First-principles data

| compound | space group | system | functional | remark | result | experiment |
|---|---|---|---|---|---|---|
| InIrO4 (001) surface | P21/c | 5.2 Å thick | GGA-PBEsol | - | IP 5.87 eV | - |
| BiSrBaF2 | I4mm | - | SevenNet-0 (machine-learned potential) | - | formation energy per atom -2.67 eV per atom | - |
| Ag2SrGeSi (100) surface | I4mm | 6.6 Å thick | vdW-DF2 | - | vacuum work function 4.16 eV | - |
| GaPt6La2 | C2/m | - | LDA | - | density of states N(E) averaged over approximately E_F ± 0.4 eV 0.386 states/eV per atom | - |
| Zn2PdHf | F-43m | - | r²SCAN | - | density of states N(E) averaged over approximately E_F ± 0.4 eV 0.381 states/eV per atom | - |
| Ga3RhLa (100) surface | I4mm | 4.3 Å thick | PET-OMAD-S (machine-learned potential) | - | surface energy per unit area 1.06 J/m2 | - |
| antifluorite magnesium germanide | - | Mg-site Co (Co_{Mg}), 1/32 substitution | DD-r2SCANH | - | theoretical largest E_g near the Fermi energy 0.614 eV; theoretical energy separation between the highest filled and lowest empty states 0.614 eV; total spin magnetic moment of the cell 3 μB; max. atomic spin moment m_s 2.195 μB | undoped Mg2Ge (CaF2 type, Fm-3m): band gap = 0.57 eV (indirect, optical) |
| Ga4TeSeS2 | - | sheet | r²SCAN | doubtful | IP 5.83 eV | - |
| Sc2LuYO6 | R3 | neutral Y self-interstitial (Y_{i}), 40-atom cell, chemical potentials of the pure elements | optB88-vdW | doubtful: it includes the strain energy of another functional's geometry | formation energy 4.75 eV | - |
| PdZn8 | I4/mmm | neutral H interstitial, 27-atom cell, Zn-rich | PET-OMat-S (machine-learned potential) | - | formation energy 0.83 eV | - |
| Ru3Ti4 | R-3 | - | HSE | - | theoretical electronic band gap 0.00 eV | - |
| Ca4AsP7 | Cm | - | r2SCAN+rVV10 | doubtful: it includes the strain energy of another functional's geometry | formation energy per atom -0.85 eV per atom | - |
| Sn2ZnAu3Sc3 | Amm2 | - | HSE | doubtful: the cell and its end members may not have kept one structure | energy of mixing ΔE_mix (reference states: ScAuSn and ScAuZn, both in space group P-62m) -42.18 meV/atom | - |
| Cu4Au2La3 | C2/m | neutral antisite La on the Au sublattice (La_{Au}), 27 atoms per supercell | HSE03 | - | density of states N(E) averaged over approximately E_F ± 0.4 eV 0.649 states/eV per atom | - |
| NiY2F8 (110) surface | C2/m | 5.5 Å thick | HSE03 | - | E_vac − E_CBM 1.82 eV | - |
| SiGe (010) surface | Cm | 7.9 Å slab, dangling bonds saturated with H | WC | - | IP 4.45 eV | - |
| SrRh2Sn2 | I4/mmm | (100) surface, 8.8 Å film | HSE | - | density of states N(E) averaged over approximately E_F ± 0.2 eV 0.374 states/eV per atom | - |
| iron dinitride | Pnnm | N-site O (O_{N}), 1/16 substitution | r²SCAN | - | density of states N(E) averaged over approximately E_F ± 0.4 eV 0.625 states/eV per atom | - |
| CrTl2NaCl6 (10-10) surface | P-3m1 | 11.9 Å thick | HSE | - | E_vac − E_CBM 3.50 eV | - |
| Al2B5N7 | Cm | neutral B monovacancy (V_{B}) (site 2 of 3), 42 atoms per supercell | HSE12 | - | theoretical energy separation between the highest filled and lowest empty states 2.097 eV; total spin magnetic moment of the cell 1 μB; max. atomic spin moment m_s 0.526 μB | - |
| ScCa2O3 | - | (001) film, parent-cubic {110} orientation, thickness of about 10 Å, with replacement of the outermost calcium by strontium | r²SCAN | - | vacuum work function 3.25 eV | - |
| Fe2Co3Ni4 | C2/m | Mn substituting for Ni (next to 5 Co, 2 Fe and 5 Ni), 1 in 16 | HSE | - | density of states N(E) averaged over approximately E_F ± 0.4 eV 0.260 states/eV per atom; spin polarization ratio near the Fermi energy -27.27 %; total spin magnetic moment of the cell 62.89 μB; max. atomic spin moment m_s 3.762 μB | - |
| calcium nitride (100) surface | C2/m | 4.9 Å thick | r2SCAN+rVV10 | - | E_vac − E_CBM 2.37 eV | - |
| ZrNiP2 | P4/nmm | P-site Sb (Sb_{P}) (8-fold site), 1/16 substitution | MACE-MPA-0 (machine-learned potential) | - | substitution energy 1.32 eV | - |
| KZnB3O6 | P-1 | neutral O vacancy (site 4 of 6), 44-atom cell, from the pure elements | GGA-PBEsol | - | formation energy 5.96 eV | - |
| RhKSe2 (11-20) surface | R-3m | 9.6 Å thick | GGA-PBEsol | - | E_vac − E_CBM 3.57 eV | - |
| NbLaCa2O6 | R3 | O-site P (P_{O}) (next to 2 Ca, 1 La and 1 Nb), 1/18 substitution | rev-vdW-DF2 | - | total spin magnetic moment of the cell 1 μB; max. atomic spin moment m_s 0.304 μB | - |
| Mg7PTe8 | P1 | middle pair | GGA-PBEsol | doubtful: a label or description may not fit the structure that was computed | defect pairing energy (negative when pairing is favourable) -0.937 eV | - |
| Ti4Si2CN | P-3m1 | Si-site Ge (Ge_{Si}), 1/8 substitution | GGA-PBEsol | - | substitution energy 0.03 eV | - |
| Zn2Pt3Ti2 | R-3m | Zn-site Al (Al_{Zn}), 1/8 substitution | r²SCAN | - | substitution energy -0.54 eV | - |
| MoMgF6 | C2/m | sheet, 2-layer stack | HSE03 | - | max. atomic spin moment m_s 1.273 μB | - |
| Mg12B23C | R32 | well-separated dopants | PET-MAD-S 1.6 (machine-learned potential) | - | defect pairing energy (negative when pairing is favourable) 0.047 eV | - |